Calculations on hexagonal AuIrO<sub>2</sub> (P6<sub>3</sub>/mmc) with MACE-MPA-0 (machine-learned potential) yield an elastic constant C44 of 30.54 GPa, a Poisson's ratio (Hill average) of 0.424, a longitudinal speed of sound in a polycrystal of 3.353 km/s, a transverse speed of sound in a polycrystal of 1.216 km/s and an elastic Debye temperature of 172.7 K.
With HSE12s, we obtain for cubic Li<sub>2</sub>MgGa (Fm-3m) an elastic constant C44 of 47.48 GPa and a Poisson's ratio (Hill average) of 0.211.
With PET-OMat-S (machine-learned potential), we obtain for rhombohedral ordered GaP<sub>0.2</sub>As<sub>0.2</sub>Sb<sub>0.6</sub> (R3m) an elastic constant C44 of 27.75 GPa, a Poisson's ratio (Hill average) of 0.247, a Vickers hardness (empirical estimate) of 4.672 GPa, a longitudinal speed of sound in a polycrystal of 4.264 km/s, a transverse speed of sound in a polycrystal of 2.473 km/s and an elastic Debye temperature of 272.6 K.
Calculations on Tl2TeS4 (I4/m) with PBEsol yield an elastic constant C44 of 3.69 GPa, a highest zone-centre vibration of the computed cell of 311.4 cm⁻¹, a Poisson's ratio (Hill average) of 0.254, a longitudinal speed of sound in a polycrystal of 2.251 km/s, a transverse speed of sound in a polycrystal of 1.292 km/s and an elastic Debye temperature of 143.2 K.